Fe1 Ni7 (P-6m2, hexagonal) by MACE-MPA-0 (machine-learned potential) -> C44 71.95 GPa, VRH Poisson's ratio 0.311, longitudinal sound velocity v_l (polycrystalline) 6.050 km s⁻¹, transverse sound velocity v_t of the polycrystalline aggregate 3.168 km s⁻¹, Debye temperature derived from elastic moduli 474.3 K